compound; case; theory; remark; result
H-passivated Ge(100)-2×1 with each dimer atom bonded to one H; reaction Ge-H* + SiMe3(NMe2) → Ge-SiMe3* + HNMe2 (SiMe3(NMe2) = (dimethylamino)trimethylsilane), 1.28 nm² cell, gas at 10 Pa; transition-state theory on ωB97M-V//r2SCAN+rVV10; r2SCAN+rVV10 missed its lab check on sticking probabilities; "Arrhenius activation energy for reaction from the adsorbed state (250 °C) 1.10 eV; log10 of the forward rate constant from the adsorbed state (s⁻¹) at 250 °C 0.4; base-10 logarithm of the reverse rate coefficient in s⁻¹ at 250 °C 1.3; base-10 logarithm of the reactive sticking coefficient, 250 °C -12.4"
clean (110) surface of tungsten; "reaction HfCp(NMe2)3 → C11H22HfN3* + H* (by C-H scission; HfCp(NMe2)3 = (cyclopentadienyl)tris(dimethylamido)hafnium) at a full inhibitor layer of diethyl sulfide (bound by Et2S → C2H5S* + C2H5*; 2.7 per nm²), less one molecule per cell,, 1.48 nm² cell, gas at 10 Pa"; transition-state theory on rev-vdW-DF2//r2SCAN+rVV10; "not checked against measurements; an unconfirmed saddle; the inhibitors move aside, over an unknown barrier; with estimated vibrations"; "Arrhenius activation energy for reaction from the adsorbed state (250 °C) 0.30 eV; log10 of the forward rate constant from the adsorbed state (s⁻¹) at 250 °C 10.2; base-10 logarithm of the reverse rate coefficient in s⁻¹ at 250 °C 7.3; base-10 logarithm of the reactive sticking coefficient, 250 °C -4.1"
clean (111) surface of copper; "reaction PhPO3H2 → C6H6O3P* + H* (by O-H scission; PhPO3H2 = phenylphosphonic acid), 0.88 nm² cell, gas at 10 Pa"; transition-state theory on rev-vdW-DF2//r2SCAN+rVV10; this method missed its lab check on sticking probabilities; "Arrhenius activation energy for reaction from the adsorbed state (250 °C) 0.41 eV; log10 of the forward rate constant from the adsorbed state (s⁻¹) at 250 °C 9.1; base-10 logarithm of the reverse rate coefficient in s⁻¹ at 250 °C 5.9; base-10 logarithm of the reactive sticking coefficient, 250 °C -0.1"
amorphous Si3N4 with surface densities of 4.3 NH2 and 4.3 NH per nm²; reaction N-H* + BuCHCH2 → N-(BuCHCH2·H)* (BuCHCH2 = 1-hexene), 1.16 nm² cell, gas at 10 Pa; transition-state theory on rev-vdW-DF2//r2SCAN+rVV10; "this method missed its lab check on sticking probabilities; its edge-sharing tetrahedra may be unusually reactive; one patch of a glass that a learned potential made; the slab has a lower form"; "Arrhenius activation energy for reaction from the adsorbed state (250 °C) 1.87 eV; log10 of the forward rate constant from the adsorbed state (s⁻¹) at 250 °C -7.6; base-10 logarithm of the reverse rate coefficient in s⁻¹ at 250 °C -8.2; base-10 logarithm of the reactive sticking coefficient, 250 °C -19.5"
amorphous SiO2 with 4.1 OH per nm²; "reaction O-H* + Hf(MeCp)2Me(OMe) → O-Hf(MeCp)2(OMe)* + CH4 (Hf(MeCp)2Me(OMe) = methoxo(methyl)bis(methylcyclopentadienyl)hafnium) at a full inhibitor layer of acetic acid (bound by AcOH + OH* → C2H3O2* + H2O; 3.4 per nm²), less one molecule per cell,, 1.45 nm² cell, gas at 10 Pa"; transition-state theory on HSE06-D3(BJ)//r2SCAN+rVV10; "not checked against measurements; one patch of a glass that a learned potential made; the slab has a lower form; with estimated vibrations"; "Arrhenius activation energy for reaction from the adsorbed state (250 °C) 1.04 eV; log10 of the forward rate constant from the adsorbed state (s⁻¹) at 250 °C 2.9; base-10 logarithm of the reverse rate coefficient in s⁻¹ at 250 °C -7.8; base-10 logarithm of the reactive sticking coefficient, 250 °C -6.2"
AlN(0001), with NH2 on three in four of the top Al atoms and NH3 on the rest; reaction N-H* + Mo(NtBu)2(NMe2)2 → N-Mo(NtBu)2(NMe2)* + HNMe2 (Mo(NtBu)2(NMe2)2 = bis(tert-butylimido)bis(dimethylamido)molybdenum), 1.00 nm² cell, gas at 10 Pa; transition-state theory on rev-vdW-DF2//r2SCAN+rVV10; "this method missed its lab check on sticking probabilities; a lower path may exist; crowded by its periodic images; the polar slab has an unscreened field"; "Arrhenius activation energy for reaction from the adsorbed state (250 °C) 1.29 eV; log10 of the forward rate constant from the adsorbed state (s⁻¹) at 250 °C -3.5"
TiN (100), bare; "reaction MoCl5 → MoCl4* + Cl* at a full inhibitor layer of thiophene (bound by thiophene → C4H3S* + ½ H2; 3.9 per nm²), less one molecule per cell,, 1.78 nm² cell, gas at 10 Pa"; transition-state theory on optB88-vdW//r2SCAN+rVV10; "not checked against measurements; with estimated vibrations"; "Arrhenius activation energy for reaction from the adsorbed state (400 °C) 0.44 eV; log10 of the forward rate constant from the adsorbed state (s⁻¹) at 400 °C 9.9; base-10 logarithm of the reverse rate coefficient in s⁻¹ at 400 °C 8.2"
bare (001) face of TiSi2 in the C54 structure (Strukturbericht notation); "reaction AcOH → OAc* + H* (by O-H scission, with further changes of bonds; AcOH = acetic acid), 1.57 nm² cell, gas at 10 Pa"; transition-state theory on r2SCAN+rVV10; "this method missed its lab check on sticking probabilities; includes a rearrangement of the surface; other bonds change too; the slab has a lower form"; "Arrhenius activation energy for reaction from the adsorbed state (250 °C) 0.72 eV; log10 A (s⁻¹), reaction from the adsorbed state, 250 °C 13.0; log10 of the forward rate constant from the adsorbed state (s⁻¹) at 250 °C 6.1"
clean (0001) surface of ruthenium; "reaction BuPO3H2 → O2P(OH)Bu* + H* (by O-H scission; BuPO3H2 = butylphosphonic acid), 1.01 nm² cell, gas at 10 Pa"; transition-state theory on r2SCAN+rVV10; this method missed its lab check on sticking probabilities; "Arrhenius activation energy for reaction from the adsorbed state (250 °C) 0.11 eV; log10 A (s⁻¹), reaction from the adsorbed state, 250 °C 12.6; log10 of the forward rate constant from the adsorbed state (s⁻¹) at 250 °C 11.5; base-10 logarithm of the reverse rate coefficient in s⁻¹ at 250 °C 0.4; base-10 logarithm of the reactive sticking coefficient, 250 °C 0.0"
clean (110) surface of molybdenum; "reaction Mo(NMe2)4 → C8H23MoN4* + H* (by C-H scission; Mo(NMe2)4 = tetrakis(dimethylamido)molybdenum), 1.12 nm² cell, gas at 10 Pa"; transition-state theory on rev-vdW-DF2//r2SCAN+rVV10; "this method missed its lab check on sticking probabilities; other bonds change too; the adsorbed molecule has a nearly broken bond; with estimated vibrations"; "Arrhenius activation energy for reaction from the adsorbed state (250 °C) 0.30 eV; log10 of the forward rate constant from the adsorbed state (s⁻¹) at 250 °C 10.1"
amorphous HfO2 with 6.7 OH/nm²; "reaction O-H* + HfCp(NMe2)3 → O-Hf(C5H5)(NMe2)2* + HNMe2 (HfCp(NMe2)3 = (cyclopentadienyl)tris(dimethylamido)hafnium) at a full inhibitor layer of 3-hexyne (bound by hexyne + H* → C6H11*; 2.5 per nm²), 1.19 nm² cell, gas at 10 Pa"; transition-state theory on ωB97M-V//r2SCAN+rVV10; "not checked against measurements; a surface atom is drawn up, over an unknown barrier; an unconfirmed saddle; one patch of a glass that a learned potential made; with estimated vibrations"; "Arrhenius activation energy for reaction from the adsorbed state (250 °C) 2.12 eV; log10 of the forward rate constant from the adsorbed state (s⁻¹) at 250 °C -12.3; base-10 logarithm of the reverse rate coefficient in s⁻¹ at 250 °C 5.4; base-10 logarithm of the reactive sticking coefficient, 250 °C -24.0"
amorphous TiO2 with 4.1 OH/nm²; "reaction O-H* + Ru(EtCp)2 → O-Ru(EtCp)* + EtCpH (Ru(EtCp)2 = bis(ethylcyclopentadienyl)ruthenium) at a full inhibitor layer of 3-hexyne (bound by hexyne + H* → C6H11*; 2.7 per nm²), less one molecule per cell,, 1.46 nm² cell, gas at 10 Pa"; transition-state theory on optB88-vdW//r2SCAN+rVV10; "not checked against measurements; an unconfirmed saddle; one patch of a glass that a learned potential made; with estimated vibrations"; "Arrhenius activation energy for reaction from the adsorbed state (250 °C) 2.04 eV; log10 of the forward rate constant from the adsorbed state (s⁻¹) at 250 °C -6.9; base-10 logarithm of the reverse rate coefficient in s⁻¹ at 250 °C 2.5; base-10 logarithm of the reactive sticking coefficient, 250 °C -13.0"
clean (111) surface of platinum; "reaction [C2H4O]H* + MoCl5 → [C2H4O]MoCl4* + HCl at a full inhibitor layer of ethanol (bound by EtOH → C2H5O* + ½ H2; 4.2 per nm²), 1.67 nm² cell, gas at 10 Pa"; transition-state theory on optB88-vdW//r2SCAN+rVV10; "not checked against measurements; the reference layer relaxed to a lower form; with estimated vibrations"; "Arrhenius activation energy for reaction from the adsorbed state (400 °C) 0.97 eV; log10 of the forward rate constant from the adsorbed state (s⁻¹) at 400 °C 5.9; base-10 logarithm of the reactive sticking coefficient, 400 °C -5.9"
amorphous Al2O3 with 7.2 OH per nm²; "reaction C2H5O* + H2O → EtOH + OH* at a full inhibitor layer of ethanol (bound by EtOH + OH* → C2H5O* + H2O; 5.4 per nm²), 1.11 nm² cell, gas at 10 Pa"; transition-state theory on HSE06-D3(BJ)//r2SCAN+rVV10; "r2SCAN+rVV10 missed its lab check on layers' densities and losses; one patch of a glass that a learned potential made; the reference surface relaxed to a lower form; the slab has a lower form"; "Arrhenius activation energy for reaction from the adsorbed state (250 °C) 0.76 eV; log10 of the forward rate constant from the adsorbed state (s⁻¹) at 250 °C 5.0; base-10 logarithm of the reverse rate coefficient in s⁻¹ at 250 °C 12.3; base-10 logarithm of the reactive sticking coefficient, 250 °C -5.1"
Cu2O(100) with 5.6 bridging OH per nm² (a model of copper's native oxide); "reaction [C4H9S]* + Ru(EtCp)2 → EtCp* + [C4H9S]Ru(EtCp) (Ru(EtCp)2 = bis(ethylcyclopentadienyl)ruthenium) at a full inhibitor layer of butanethiol (bound by BuSH + OH* → C4H9S* + H2O; 5.6 per nm²), less one molecule per cell,, 1.43 nm² cell, gas at 10 Pa"; transition-state theory on HSE06-D3(BJ)//r2SCAN+rVV10; "not checked against measurements; a structure isn't fully relaxed; a surface atom is drawn up, over an unknown barrier; from a constrained structure, not a true saddle; with estimated vibrations"; "Arrhenius activation energy for reaction from the adsorbed state (250 °C) 5.04 eV; log10 of the forward rate constant from the adsorbed state (s⁻¹) at 250 °C -34.5; base-10 logarithm of the reactive sticking coefficient, 250 °C -47.4"
hydroxylated monoclinic ZrO2(-111), with 4.5 bridging OH per nm²; "reaction O-[C4H12NSi]* + Hf(NMe2)4 → O-Hf(NMe2)3* + [C4H12NSi]NMe2* (Hf(NMe2)4 = tetrakis(dimethylamido)hafnium) at a full inhibitor layer of bis(dimethylamino)dimethylsilane (bound by SiMe2(NMe2)2 + H* → SiC4H12N* + C2H7N; 2.3 per nm²), 1.33 nm² cell, gas at 10 Pa"; transition-state theory on ωB97M-V//r2SCAN+rVV10; "not checked against measurements; from a constrained structure, not a true saddle; the reference layer relaxed to a lower form; with estimated vibrations"; "Arrhenius activation energy for reaction from the adsorbed state (250 °C) 3.65 eV; log10 of the forward rate constant from the adsorbed state (s⁻¹) at 250 °C -28.1; base-10 logarithm of the reactive sticking coefficient, 250 °C -41.9"
amorphous WO3 with 4.1 OH per nm² (a model of tungsten's native oxide); reaction O-H* + HfCpCl3 → O-Hf(C5H5)Cl2* + HCl (HfCpCl3 = trichloro(cyclopentadienyl)hafnium), 1.46 nm² cell, gas at 10 Pa; transition-state theory on r2SCAN+rVV10; "this method missed its lab check on sticking probabilities; a lower path may exist; one patch of a glass that a learned potential made"; "Arrhenius activation energy for reaction from the adsorbed state (250 °C) 0.51 eV; log10 A (s⁻¹), reaction from the adsorbed state, 250 °C 11.5; log10 of the forward rate constant from the adsorbed state (s⁻¹) at 250 °C 6.6; base-10 logarithm of the reverse rate coefficient in s⁻¹ at 250 °C 11.1; base-10 logarithm of the reactive sticking coefficient, 250 °C -0.9"